Computed values

Compound & Space group & System & Functional & Result \\
\hline
RbMg2AsI2 & P-4m2 & Te on I's site & r²SCAN+rVV10 & acceptor-related photoluminescence bandwidth (room temperature) 0.34 eV; HR factor of the defect 21.5 \\
Zn3BeS4 & Pmn21 & P on S's site & the study of a defect (r²SCAN+rVV10, along one configuration coordinate) & acceptor-related photoluminescence bandwidth (room temperature) 0.36 eV; HR factor of the defect 10.1 \\
CsKCu2TeS & Pmmn & Ni on Cu's site & the study of a defect (r²SCAN, along one configuration coordinate) & acceptor-related photoluminescence bandwidth (room temperature) 0.30 eV; HR factor of the defect 20.3 \\
monoclinic La$_{3}$Y$_{5}$Mg$_{4}$Te$_{4}$Se$_{12}$ & Pm, monoclinic & Ca-for-Y substitution (CaY) & the study of a defect (r²SCAN, along one configuration coordinate) & acceptor-related photoluminescence bandwidth (room temperature) 0.39 eV; HR factor of the defect 20.8 \\
Ca3P2 & C2/m & Na on Ca's site & the study of a defect (r²SCAN, along one configuration coordinate) & acceptor-related photoluminescence bandwidth (room temperature) 0.37 eV; HR factor of the defect 15.9 \\
hexagonal MgCd$_{3}$I$_{8}$ & P6$_{3}$mc, hexagonal & Na-for-Cd substitution (NaCd) & the study of a defect (r²SCAN+rVV10, along one configuration coordinate) & acceptor-related photoluminescence bandwidth (room temperature) 0.52 eV; HR factor of the defect 63.9 \\
Cu2ScGaO4 & P2/m & N on O's site & the study of a defect (r²SCAN, along one configuration coordinate) & acceptor-related photoluminescence bandwidth (room temperature) 0.45 eV; HR factor of the defect 8.2 \\
trigonal SiOS$_{3}$ & P3$_{1}$, trigonal & N-for-O substitution (NO) & the study of a defect (r²SCAN+rVV10, along one configuration coordinate) & acceptor-related photoluminescence bandwidth (room temperature) 0.30 eV; HR factor of the defect 4.2 \\
monoclinic NiPdF$_{8}$ & C2, monoclinic & O-for-F substitution (OF) & the study of a defect (r²SCAN+rVV10, along one configuration coordinate) & acceptor-related photoluminescence bandwidth (room temperature) 0.19 eV \\
tetragonal LiSrMgGaSe$_{4}$ & I$\bar{4}$, tetragonal & As-for-Se substitution (AsSe) & the study of a defect (r²SCAN, along one configuration coordinate) & acceptor-related photoluminescence bandwidth (room temperature) 0.42 eV; HR factor of the defect 23.7 \\
trigonal SbAs$_{2}$I$_{9}$ & P3, trigonal & Ge-for-As substitution (GeAs) & the study of a defect (r²SCAN+rVV10, along one configuration coordinate) & acceptor-related photoluminescence bandwidth (room temperature) 0.32 eV; HR factor of the defect 20.5 \\
GaAl4As3P2 & P21 & Ge on As's site & the study of a defect (r²SCAN, along one configuration coordinate) & acceptor-related photoluminescence bandwidth (room temperature) 0.21 eV; HR factor of the defect 3.7 \\